DFT results

r2SCAN+U+rVV10 run on CsW3Cl9 (space group P-3) finished: K/μ = 1.56, longitudinal speed of sound = 2.50 km s⁻¹, transverse sound velocity = 1.47 km s⁻¹, average speed of sound = 1.63 km s⁻¹, Debye temperature = 166 K, amorphous limit of the lattice thermal conductivity = 0.35 W/m·K
r2SCAN+rVV10 run on CsPbAsCl6 (space group P312) finished: energy spacing of the two uppermost valence bands = 0.13 eV
DFT (r2SCAN) run on PdAgZn14 (space group P4/mmm) finished: Fermi-level DOS projected onto Pd 4d orbitals (per eV per Pd atom) = 0.19, Fermi-level DOS projected onto Ag 4d orbitals (per eV per Ag atom) = 0.066, Fermi-level DOS projected onto Zn 3d orbitals (per eV per Zn atom) = 0.008
r2SCAN+U run on K4Cu3(HAsO4)2(AsO4)2 (space group P21/c) finished: EFG V_zz (H) = 1.66 ×10²¹ V/m², EFG asymmetry parameter η at the H site = 0.17, H NQCC (absolute value) = 0.115 MHz, max. NQR freq. (H) = 0.091 MHz
DFT (r2SCAN) run on TaNiAu (space group C2/m) finished: unscreened free-electron (Drude) plasma energy = 3.98 eV, smallest principal value of unscreened ħω_p = 2.88 eV, lowest-energy plasmon = 13.77 eV, solar absorptivity of the opaque material = 46 %, fraction of daylight transmitted by a 10-nm-thick film = 18 %, spectral width of the indefinite-permittivity range = 0.00 eV
hybrid DFT (HSE06) run on Sr2OI2 (space group Ibam) finished: calculated bandgap = 4.34 eV
DFT (r2SCAN) run on CrCo2Rh (space group I-4m2) finished: closest Co–Co contact distance = 2.58 angstrom, Cr–Co nearest-neighbor distance = 2.58 angstrom, Cr–Rh nearest-neighbor distance = 2.58 angstrom
DFT (r2SCAN) run on Sc3Pd2Al7 (space group R-3m) finished: g(E_F) = 0.47 per eV per atom
DFT (r2SCAN) run on LuZn2 (space group Imma) finished: spectral width of the indefinite-permittivity range = 0.00 eV, interband ε_2 averaged over 800–2500 nm = 43
DFT (r2SCAN) run on Ce2PO2 (space group P-3m1) finished: ΔE_f = -2.99 eV atom⁻¹
DFT (r2SCAN) run on Zr6PdC4 (space group Cmcm) finished: EFG V_zz (Pd) = -13.8 ×10²¹ V/m², EFG asymmetry parameter η at the Pd site = 0.38, Pd NQCC (absolute value) = 221 MHz, max. NQR freq. (Pd) = 64.6 MHz
DFT (r2SCAN) run on Cu7In3 (space group P-1) finished: elastic tensor component C45 = -3.4 GPa, elastic tensor component C46 = 5.2 GPa, elastic tensor component C56 = 6.1 GPa
r2SCAN+SOC run on FeRhPtCu (space group F-43m) finished: spin part of the magnetisation = 0.97 T
DFT (r2SCAN) run on Na3H5Se4O16 (space group P-1) finished: H 1s electron count per atom (filled states) = 0.4, centroid of the occupied H 1s PDOS (E_VBM = 0) = -6.85 eV, Se 4p electron count per atom (filled states) = 1.5, centroid of the occupied Se 4p PDOS (E_VBM = 0) = -5.13 eV, O 2p electron count per atom (filled states) = 4.9, centroid of the occupied O 2p PDOS (E_VBM = 0) = -2.06 eV
r2SCAN+rVV10 run on Cs3Ce3ThSe8 (space group R-3m) finished: n-type DOS effective mass = 3.4 m0, effective density of states for electrons at T = 300 K = 1.5e+20 cm^-3, energy of the next same-spin conduction band above the lowest conduction band = 0.00 eV, energy separation to the opposite-spin conduction band minimum = 0.03 eV, m*_DOS,h = 19 m0, N_v at 300 K = 2.1e+21 cm^-3
DFT (r2SCAN) run on Ni3Ga7 (space group Im-3m) finished: elastic tensor component C11 = 231 GPa, elastic tensor component C12 = 61.2 GPa, elastic tensor component C44 = 52.1 GPa